DFT results

[HISS] CdZn₃S₄ (P4̄3m) (remark: doubtful: it includes the strain energy of another functional's geometry): ΔE_mix vs. F4̄3m ZnS and F4̄3m CdS = 16.40 meV/atom